{"formula": "C2MnO6Sr", "sg": "P-31c, #163", "xc": "r²SCAN+U", "total magnetic moment per atom [μB per atom]": 0.0}
{"formula": "ZnSiO3", "sg": "Pnma", "xc": "DFT-r2SCAN", "total magnetic moment per atom [μB per atom]": 0.0}
{"formula": "TiTe3O8", "sg": "Ia-3", "xc": "HSE06+D3", "total magnetic moment per atom [μB per atom]": 0.0}
{"formula": "Cr4CN3", "sg": "P-6m2", "xc": "DFT-r2SCAN", "remark": "the magnetic order is undecided", "total magnetic moment per atom [μB per atom]": 0.0}
{"formula": "CdI", "sg": "R-3m, #166", "xc": "r²SCAN+rVV10", "total magnetic moment per atom [μB per atom]": 0.0}
{"formula": "BiTe2", "sg": "P-3m1", "xc": "optB86b-vdW", "total magnetic moment per atom [μB per atom]": 0.0}
{"formula": "BiIrK2O6", "sg": "Fm-3m, #225", "xc": "DFT-r2SCAN", "total magnetic moment per atom [μB per atom]": 0.2}
{"formula": "CN4NbTi4", "sg": "R3m, #160", "xc": "DFT-r2SCAN", "total magnetic moment per atom [μB per atom]": 0.0}
{"formula": "Li3In7", "sg": "P63mc", "xc": "DFT-r2SCAN", "total magnetic moment per atom [μB per atom]": 0.0}
{"formula": "CrMg7N12Sn4", "sg": "Pmn21, #31", "xc": "DFT-r2SCAN", "total magnetic moment per atom [μB per atom]": 0.0}
{"formula": "Co4O9Rh2", "sg": "P-3c1, #165", "xc": "DFT-r2SCAN", "total magnetic moment per atom [μB per atom]": 0.0}
{"formula": "Mg3B4O", "sg": "P3m1", "xc": "DFT-r2SCAN", "total magnetic moment per atom [μB per atom]": 0.0}
{"formula": "Cs3Cu5O4", "sg": "C2/m, #12", "xc": "r²SCAN+U", "total magnetic moment per atom [μB per atom]": 0.0}
{"formula": "HfN3Zr2", "sg": "P-3m1, #164", "xc": "DFT-r2SCAN", "total magnetic moment per atom [μB per atom]": 0.0}
{"formula": "GeK2MgO4", "sg": "Pca21, #29", "xc": "DFT-r2SCAN", "total magnetic moment per atom [μB per atom]": 0.0}
{"formula": "HfO6Se2", "sg": "P-3, #147", "xc": "r²SCAN+rVV10", "total magnetic moment per atom [μB per atom]": 0.0}
{"formula": "Bi2OTa6", "sg": "P-4m2, #115", "xc": "r²SCAN+rVV10", "total magnetic moment per atom [μB per atom]": 0.0}
{"formula": "CN7NbTi6V", "sg": "R3m, #160", "xc": "DFT-r2SCAN", "total magnetic moment per atom [μB per atom]": 0.0}
{"formula": "Ga6Mg2Ni9Zn2", "sg": "R-3m, #166", "xc": "DFT-r2SCAN", "total magnetic moment per atom [μB per atom]": 0.0}
{"formula": "InPb2Bi2", "sg": "I4/mmm", "xc": "DFT-r2SCAN", "total magnetic moment per atom [μB per atom]": 0.0}
{"formula": "Bi2Hg3O6", "sg": "R-3c, #167", "xc": "r²SCAN+rVV10", "total magnetic moment per atom [μB per atom]": 0.0}
{"formula": "O15Ti2V8", "sg": "C2/c, #15", "xc": "DFT-r2SCAN", "total magnetic moment per atom [μB per atom]": 0.0}
{"formula": "Ga2P4SnZn", "sg": "I-42m, #121", "xc": "HSE06+D3", "total magnetic moment per atom [μB per atom]": 0.0}
{"formula": "Cu4Se3S", "sg": "P3m1", "xc": "r²SCAN+rVV10", "total magnetic moment per atom [μB per atom]": 0.0}